DFT results

Crystal	Symmetry	Case	Functional	Remark	Result
Ni2Al3	P-3m1	V_Al migration, host-atom diffusion	PBEsol on r²SCAN geometries	not checked against measurements; activation energies built on it missed their lab check	activation energy for migration within the (001) plane 0.55 eV; upper-bound activation energy for migration in three dimensions 0.91 eV
m-ZrO2	-	Au-for-Zr substitution, charge -1, atom: O with 3 Zr at 2.05 to 2.18 Å, 3.0 Å from the defect	HSE06 ΔSCF on r²SCAN geometries	such values missed their lab check	O 1s core-level shift relative to the same site in the perfect crystal -0.98 eV; ΔEB(O 1s) relative to the perfect-crystal O site average -0.73 eV
amorphous InGaZnO_x (In/Ga/Zn molar ratio 3/1/1)	-	O atom (bonded to 1 In and 3 Zn; 2.17 Å from the defect) at interstitial H (charge -1; as a hydroxyl; nearest metals Zn at 2.4 Å, Zn at 2.7 Å, In at 2.7 Å, In at 2.9 Å and In at 2.9 Å)	HSE06 on r²SCAN geometries	such values missed their lab check; a learned potential made the glass; metals trap two of the electrons, and in HSE06 such forms are almost never as stable as charge +1; includes a lasting rearrangement of the glass; the sign means little, as η is near 1	¹⁷O C_Q -1.13 MHz
clean rutile GeO2(110)	-	ordered monolayer of the thiol C4H10S (R-SH → RS* + H*, R = butyl, H* on a surface anion)	optB88-vdW on rev-vdW-DF2 geometries	not checked against measurements; sensitive to the slab's thickness; a small difference, which magnifies errors	differential reaction energy per molecule from 2.80 to 3.74 molecules/nm² (negative = favorable) -0.6 eV
baddeleyite-type HfO2	-	Ni interstitial defect, most stable geometry for each charge state	HSE06 hybrid DFT	not checked against measurements	transition level ε(2+/+) measured from the VBM 2.70 eV; shift per unit pressure of the (+2/+1) defect level measured from the valence band edge, ET − EV 0 meV/GPa; rate of change with pressure of EC − ET for the (+2/+1) level 1 meV/GPa
bare rutile SnO2(110)	-	ligand transfer O* + Htfac → O-H* + tfac* (tfac = trifluoroacetylacetonate), which hands tfac to a top Sn atom (originally bonded to 5 O), 1.29 nm² cell	HSE06-D3(BJ)//r²SCAN+rVV10	not checked against measurements; sensitive to the slab's thickness	reactant adsorption energy before reaction (negative means binding) -1.75 eV; E(product) − E(separated reactants) -3.07 eV
P-doped Σ13 (320)[001] symmetric tilt grain boundary in fcc Cu	-	0.69 nm² per solute atom	RPBE	the same calculation in r2SCAN missed its lab check	min E_seg vs. substitutional solute in bulk Cu (E_seg < 0: segregation favored) -0.73 eV
Si(110), with one H on each top Si atom, then modified (added HF: 2.4 per nm²)	-	recoil ejection of SiF3 from the surface, kick along the outward normal to the group SiF3 as a whole, which has 1 Si-Si bond to the surface and whose Si lies 0.95 Å below the highest atom, 1.25 nm² cell at 0 K	r2SCAN meta-GGA	Bader's method divides the host's own bonds unreliably	pre-kick Bader charge of the kicked Si 2.12 e; mean Bader charge on the bonded Si neighbors before the kick 0.78 e
amorphous SiO2 surface with OH at an areal density of 4.1 nm⁻²	-	C atom (in a molecule with no bond to the surface; bonded to 3 H and C; one of 3 alike) of intact adsorbed tBuNH2, 0.69 nm⁻² coverage	r²SCAN ΔSCF on r²SCAN+rVV10 geometries	not checked against measurements; one small patch, and a learned potential made the glass; the surface is metastable, as it has a lower form; at best metastable, as a reacted form is lower	core-level C 1s binding-energy shift (relative to C bonded to 3 H and C in gaseous tBuNH2) -0.31 eV; initial-state part of the C 1s shift (relative to C bonded to 3 H and C in gaseous tBuNH2) 0.40 eV; final-state (screening) part of the C 1s shift (relative to C bonded to 3 H and C in gaseous tBuNH2) -0.71 eV
reaction AlCpI2* → AlCpI* + I* on Al/Co-terminated CoAl(110)	-	-	harmonic transition-state theory on optB88-vdW//rev-vdW-DF2	the same calculation in rev-vdW-DF2 missed its lab check on barriers; an adsorbate's ring lies on the surface, and has nearly left its metal; close to its periodic image, so may depend on the cell's size	common logarithm of the rate constant of the back reaction in s⁻¹ per site, at 300 °C and unit coverages 9.1
alpha-Al2O3	-	N interstitial defect, defect charge +3, concentration 1e20 cm⁻³, carrier-phonon scattering not included	r²SCAN + T-matrix and Boltzmann transport	this method missed its lab check on dopants that give free carriers; the defect's scattering is probably a little low	mean phonon-defect scattering rate τ⁻¹ at 2 THz from the force-constant perturbation VK alone 1.6 ns⁻¹; mean phonon-defect scattering rate τ⁻¹ at 3 THz from the force-constant perturbation VK alone 9.1 ns⁻¹; mean phonon-defect scattering rate τ⁻¹ at 4 THz from the force-constant perturbation VK alone 35 ns⁻¹; mean phonon-defect scattering rate τ⁻¹ at 6 THz from the force-constant perturbation VK alone 270 ns⁻¹; mean phonon-defect scattering rate τ⁻¹ at 8 THz from the force-constant perturbation VK alone 280 ns⁻¹; mean phonon-defect scattering rate τ⁻¹ at 12 THz from the force-constant perturbation VK alone 250 ns⁻¹
reaction Mo(CH2CHCH2)Cp(CO)2* → Mo(cyclo[CCHCHCHCH])(CH2CHCH2)(CO)2* + H* on Mo(321) precovered with 1.8 (Cp) per nm²	-	lateral cell area: 1.67 nm²	optB88-vdW//rev-vdW-DF2	the same calculation in rev-vdW-DF2 missed its lab check on clean surfaces' barriers; an adsorbate's ring lies on the surface, and has nearly left its metal; it may split as it lands	reaction barrier measured from the adsorbed reactant 1.07 eV
amorphous In-Zn oxide (In:Zn = 2:1)	-	O atom (bonded to 3 In and 1 Zn; 3.62 Å from the defect) at an O vacancy with one H 3.1 Å away (charge -1; as H on metal; the missing O was bonded to 3 In; the metals nearest to the vacant site are In at 1.5 Å, In at 2.1 Å, In at 2.4 Å, Zn at 2.4 Å and In at 3.6 Å)	r2SCAN meta-GGA	not checked against measurements; a learned potential made the glass; it may ionize in a larger cell; metals trap two of the electrons, and in HSE06 such forms are almost never as stable as charge +1; includes a lasting rearrangement of the glass; without the cell's charged background, about 0.2 eV higher per unit of positive charge; with the core hole its sign may differ	O 1s binding energy shift in the initial-state approximation, relative to the O mean in the pristine film 0.54 eV; O 1s binding energy shift in the initial-state approximation, relative to the same atom without the defect -0.25 eV
O_i near the a-Al2O3/a-InGaZn4O7 interface	-	interface 2, 6.4 Å deep in a-InGaZn4O7, charge 0 with 3 In neighbours, charge -2 with 3 In neighbours, Fermi energy at the a-InGaZn4O7 valence-band top, O2-molecule reservoir	HISS	one site in one model; includes a wider rearrangement of the stack; not converged with the cell's size; its depth differs with its charge; not checked against measurements	formation energy for a defect charge of -2 5.44 eV
C substituted for Si at the coincidence heterointerface between (110)-oriented tetragonal MoSi2 and (110)-oriented bcc Ta	-	1.06 nm² of interface per solute atom, supercell with 3:7 surface cells, rotation angle 24.7°, in-plane strains in Ta of 1.4% and -3.1%	GGA-PBEsol	the same calculation in r2SCAN missed its lab check; an idealized interface, with no sites tried inside the Ta; the conductor would break within itself first	Rice-Wang change in work of separation per solute atom, solute on the Ta fracture surface (negative if embrittling) -1.77 eV
the aqueous cleavage of the B-O bond of BF2-OSi(OH)3 (a cluster model of borosilicate glass) by HF with HCl	-	3 further explicit waters, etchant at 1 mol/L, its parts already together, an alternative to the lowest path found, associative path	LC-ωPBE-D3(BJ)/SMD//B3LYP-D4	this method missed its lab check; rough, as a constrained structure stands in for a saddle	Gibbs energy of activation at 25 °C taken as the largest increase from the reactants or any preceding minimum 75.4 kJ mol⁻¹